ZrRuCoGa (F-43m), (110) surface, 8.6 Å film
functional: HSE06
calculated band gap: 0.00 eV

Zn4MgS4Te (R3m), (11-20) surface, 7.9-Å-thick slab
functional: HISS
calculated band gap: 3.31 eV

VSnS4 (P21/c), (001) surface, 12.4 Å film
functional: HSE06
calculated band gap: 0.00 eV

ZnNi2Ca2 (Immm), (100) surface, 4.1-Å-thick slab
functional: HSE06
calculated band gap: 0.00 eV

Sn2Pd3Au2 (C2/m), (001) surface, 13.0-Å-thick slab
functional: HSE06
calculated band gap: 0.00 eV

IrInO4 (P2/c), (001) surface, 7.9 Å film
functional: HSE06
remark: doubtful
calculated band gap: 0.48 eV

Zr2N2O (C2/m), (010) surface, 8.5-Å-thick slab
functional: HSE06
calculated band gap: 2.50 eV

IrHf2Si2 (P4/mbm)
functional: rMS-RPBEl
calculated band gap: 0.00 eV

K2CdSnS4 (I-42m), (001) surface, 10.1 Å film
functional: HSE06
calculated band gap: 0.95 eV
measured: bulk K2CdSnS4 (monoclinic): band gap 2.2 eV

Cu2MoTe4 (P-42m)
functional: rev-vdW-DF2
remark: doubtful: the gap is so narrow that the bands may be crossed or inverted
calculated band gap: 0.10 eV

alpha-Ga2O3 (R-3c), (0001) surface, 6.7-Å-thick slab
functional: HSE06@PBE
calculated band gap: 4.73 eV
measured: bulk Ga2O3 (α, corundum, R-3c): band gap 5.1 eV

HfNb2CN2 (I4mm), (110) surface, 4.4 Å film
functional: HSE06
calculated band gap: 0.00 eV

Ni2TaTe3 (P21/m), 2D sheet, 2-layer
functional: HSE06+D3(BJ)
calculated band gap: 0.00 eV

Sn2HfSe6 (P-31m), 2D sheet, 2-layer
functional: HSE06+D3
calculated band gap: 1.14 eV

LaGe (Cmcm), (100) surface, 6.8-Å-thick slab
functional: HISS
calculated band gap: 0.00 eV
measured: bulk LaGe (Pnma): band gap 0 eV (metallic, no gap)

Te (Pm-3m), (001) surface, 9.7-Å-thick slab
functional: r2SCAN
calculated band gap: 0.00 eV
measured: bulk Te (phase not stated): band gap 0.34 eV (4.2 K)